First-principles data

Formula; Symmetry; Case; expt.; Functional; Result
α-TeO2; -; -; refractive index 2.26 (at 633 nm); DFT-HSE06; "threshold energy for strong absorption (10 per micrometer) 4.639 eV; R(589 nm) 13.39 %; real part of the complex refractive index at 589 nm 2.154; absorption index k at 589 nm 0.000; real part of the complex refractive index at 193 nm 1.992; absorption index k at 193 nm 1.172"
CsRbK2Sr4Bi4; I4mm; +1.6% biaxial strain in the (001) plane, other dimensions held; -; DFT-r2SCAN; "threshold energy for strong absorption (10 per micrometer) 1.996 eV; R(589 nm) 29.71 %; real part of the complex refractive index at 589 nm 3.287; absorption index k at 589 nm 0.573; real part of the complex refractive index at 193 nm 0.859; absorption index k at 193 nm 1.148"
cubic double perovskite Sr2AlTaO6; -; uniaxial strain ε = -2% along [110]; -; DFT-r2SCAN; "threshold energy for strong absorption (10 per micrometer) 4.885 eV; R(589 nm) 12.64 %; real part of the complex refractive index at 589 nm 2.103; absorption index k at 589 nm 0.000; real part of the complex refractive index at 193 nm 1.640; absorption index k at 193 nm 0.859"
Y2Sc2InN5; Imm2; -; -; DFT-HSE06; "threshold energy for strong absorption (10 per micrometer) 2.660 eV; R(589 nm) 26.03 %; real part of the complex refractive index at 589 nm 3.083; absorption index k at 589 nm 0.027; real part of the complex refractive index at 193 nm 2.460; absorption index k at 193 nm 1.333"
Fr2NaLiSe2; P-4m2; +1.5% uniaxial strain along [100]; -; DFT-PBEsol; "threshold energy for strong absorption (10 per micrometer) 3.100 eV; R(589 nm) 20.07 %; real part of the complex refractive index at 589 nm 2.608; absorption index k at 589 nm 0.180; real part of the complex refractive index at 193 nm 1.364; absorption index k at 193 nm 1.414"
ordered Mg0.4Hg0.6Te; I-4m2; -; -; DFT-HSE06; "threshold energy for strong absorption (10 per micrometer) 2.138 eV; R(589 nm) 29.15 %; real part of the complex refractive index at 589 nm 3.280; absorption index k at 589 nm 0.446; real part of the complex refractive index at 193 nm 1.940; absorption index k at 193 nm 2.064"
ordered Cs0.5K0.5CaSb; P4mm; in the unit cell of CsKCa2Bi2; -; DFT-r2SCAN; "threshold energy for strong absorption (10 per micrometer) 2.330 eV; R(589 nm) 28.02 %; real part of the complex refractive index at 589 nm 3.240; absorption index k at 589 nm 0.167; real part of the complex refractive index at 193 nm 0.907; absorption index k at 193 nm 1.175"
CdHg2S3; Cc; -; -; GAM; "threshold energy for strong absorption (10 per micrometer) 1.907 eV; R(589 nm) 25.27 %; real part of the complex refractive index at 589 nm 2.889; absorption index k at 589 nm 0.583; real part of the complex refractive index at 193 nm 1.847; absorption index k at 193 nm 1.419"
PbMg2Cl6; P-31m; -; -; DFT-PBEsol; "threshold energy for strong absorption (10 per micrometer) 4.200 eV; R(589 nm) 12.25 %; real part of the complex refractive index at 589 nm 2.077; absorption index k at 589 nm 0.000; real part of the complex refractive index at 193 nm 1.301; absorption index k at 193 nm 0.765"
AgBC4N4; P-43m; +1.6% biaxial strain in the (001) plane; -; GAM; "threshold energy for strong absorption (10 per micrometer) 4.725 eV; R(589 nm) 6.246 %; real part of the complex refractive index at 589 nm 1.666; absorption index k at 589 nm 0.000; real part of the complex refractive index at 193 nm 2.013; absorption index k at 193 nm 0.015"
CaLaBiZrO6; R3; -; -; r2SCANh; "threshold energy for strong absorption (10 per micrometer) 5.169 eV; R(589 nm) 13.05 %; real part of the complex refractive index at 589 nm 2.131; absorption index k at 589 nm 0.000; real part of the complex refractive index at 193 nm 3.010; absorption index k at 193 nm 0.867"
Ti4Co3IrSb4; P-43m; -; -; evGW0@r2SCAN; "threshold energy for strong absorption (10 per micrometer) 2.462 eV; R(589 nm) 44.14 %; real part of the complex refractive index at 589 nm 4.958; absorption index k at 589 nm 0.045; real part of the complex refractive index at 193 nm 2.053; absorption index k at 193 nm 2.470"
ScSiO; R-3m; -; -; GW (G₀W₀@r2SCAN); "threshold energy for strong absorption (10 per micrometer) 2.030 eV; R(589 nm) 39.19 %; real part of the complex refractive index at 589 nm 4.214; absorption index k at 589 nm 0.729; real part of the complex refractive index at 193 nm 1.744; absorption index k at 193 nm 1.856"
ZnTe; P4_2/mnm; shear strain of +3% between the [110] and [001] directions; unstrained ZnTe (cubic, point group -43m, F-43m): refractive index 3.06 (single crystal, at 589 nm); Hartree-Fock; "threshold energy for strong absorption (10 per micrometer) 8.471 eV; R(589 nm) 10.85 %; real part of the complex refractive index at 589 nm 1.982; absorption index k at 589 nm 0.000; real part of the complex refractive index at 193 nm 2.274; absorption index k at 193 nm 0.000"
NaN3; C2/m; -; NaN3 (R-3m): refractive index 1.38 (in the basal plane); r2SCANh; "threshold energy for strong absorption (10 per micrometer) 5.955 eV; R(589 nm) 7.671 %; real part of the complex refractive index at 589 nm 1.766; absorption index k at 589 nm 0.000; real part of the complex refractive index at 193 nm 3.566; absorption index k at 193 nm 1.057"
RaPtCl6; R-3m; +1.5% (0001) biaxial strain, out-of-plane dimension fixed; -; MN12-SX; "threshold energy for strong absorption (10 per micrometer) 3.982 eV; R(589 nm) 11.95 %; real part of the complex refractive index at 589 nm 2.057; absorption index k at 589 nm 0.000; real part of the complex refractive index at 193 nm 1.698; absorption index k at 193 nm 1.049"
CBr4; I-42m; -; CBr4 (monoclinic, C2/c): refractive index 1.713 (at 589 nm, middle principal value); rVV10; "threshold energy for strong absorption (10 per micrometer) 3.280 eV; R(589 nm) 14.95 %; real part of the complex refractive index at 589 nm 2.261; absorption index k at 589 nm 0.000; real part of the complex refractive index at 193 nm 1.595; absorption index k at 193 nm 0.583"
4H-SnS2; -; -; SnS2 (P-3m1): refractive index 2.16 (along c); r2SCAN+D3(BJ); "threshold energy for strong absorption (10 per micrometer) 2.748 eV; R(589 nm) 25.51 %; real part of the complex refractive index at 589 nm 3.041; absorption index k at 589 nm 0.024; real part of the complex refractive index at 193 nm 2.490; absorption index k at 193 nm 2.379"
Rb2PbCd2Se4; C2/m; -; -; TASK; "threshold energy for strong absorption (10 per micrometer) 3.635 eV; R(589 nm) 16.24 %; real part of the complex refractive index at 589 nm 2.350; absorption index k at 589 nm 0.000; real part of the complex refractive index at 193 nm 1.439; absorption index k at 193 nm 1.128"
Ba3As2S8; P-3m1; -; -; DFT-r2SCAN; "threshold energy for strong absorption (10 per micrometer) 3.392 eV; R(589 nm) 19.13 %; real part of the complex refractive index at 589 nm 2.554; absorption index k at 589 nm 0.049; real part of the complex refractive index at 193 nm 2.364; absorption index k at 193 nm 1.725"
ZnBe2S3; Cc; -; -; optB86b-vdW; "threshold energy for strong absorption (10 per micrometer) 4.430 eV; R(589 nm) 19.07 %; real part of the complex refractive index at 589 nm 2.551; absorption index k at 589 nm 0.000; real part of the complex refractive index at 193 nm 3.248; absorption index k at 193 nm 2.285"
ordered Be3Cd0.5Hg0.5Te4; F-43m; -; -; DFT-r2SCAN; "threshold energy for strong absorption (10 per micrometer) 2.926 eV; R(589 nm) 25.97 %; real part of the complex refractive index at 589 nm 3.074; absorption index k at 589 nm 0.108; real part of the complex refractive index at 193 nm 1.559; absorption index k at 193 nm 2.677"
ScB3N4; Amm2; Ima2 order; -; B3PW91; "threshold energy for strong absorption (10 per micrometer) 2.245 eV; R(589 nm) 23.45 %; real part of the complex refractive index at 589 nm 2.874; absorption index k at 589 nm 0.093; real part of the complex refractive index at 193 nm 2.551"
PbTiAs2O8; P-3; in the unit cell of BaTiAs2O8; -; DD-RSH-CAM; "threshold energy for strong absorption (10 per micrometer) 5.934 eV; R(589 nm) 10.47 %; real part of the complex refractive index at 589 nm 1.956; absorption index k at 589 nm 0.000; real part of the complex refractive index at 193 nm 2.746; absorption index k at 193 nm 0.599"